At the r²SCAN+U level, CaFeO7P2 (P2_1/c) shows a mean Bader atomic volume of calcium of 12.3 Å³, a mean Bader atomic volume of iron of 10.6 Å³, a mean Bader atomic volume of phosphorus of 2.7 Å³ and a mean Bader atomic volume of oxygen of 15.0 Å³.

At the r²SCAN+rVV10 level, AuSnSe2 (R-3m) shows a centre of gravity of the occupied Se 4p states with respect to the Fermi energy of -3.67 eV.

At the r²SCAN+rVV10 level, C4H13N3NiO6V2 (P-1) shows an elastic constant C11 of 38.9 GPa, an elastic constant C12 of 16.7 GPa, an elastic constant C13 of 11.5 GPa, an elastic constant C22 of 40.1 GPa, an elastic constant C23 of 7.6 GPa and an elastic constant C33 of 34.5 GPa.

At the r²SCAN+rVV10 level, MnGa2Se4 (P-42m) shows an elastic constant C11 of 69.1 GPa, an elastic constant C12 of 48.3 GPa, an elastic constant C13 of 31.5 GPa, an elastic constant C33 of 60.5 GPa, an elastic constant C44 of 25.5 GPa and an elastic constant C66 of 44.0 GPa.